Calculated properties

WC run on tetragonal Cs₄KCuO₂Se in P4/mmm, #123 (remark: doubtful: it includes the strain energy of another functional's geometry) finished: formation energy per atom = -1.06 eV per atom
PBEsol run on tetragonal RaCrS₂ in P4/nmm, #129 finished: N(E) within ~0.2 eV of EF = 0.141 states/eV per atom, DOS spin polarization near EF = 72.22 %, Hill-averaged shear modulus GH = 29.78 GPa, Hill Young's modulus EH = 76.06 GPa, elastic modulus C11 = 113.1 GPa, elastic modulus C12 = 54.24 GPa